low-density a-InGaZnO4 model with ρ = 5.53 g·cm⁻³, Ga atom (bonded to 4 O at 1.84 to 1.87 Å), sample 5, generated by quenching, no defect introduced
functional: r²SCAN
remark: such values missed their lab check; a learned potential made the glass; the sign means little, as η is near 1
⁷¹Ga C_Q: 12.7 MHz
asymmetry parameter of the nuclear quadrupole interaction: 0.94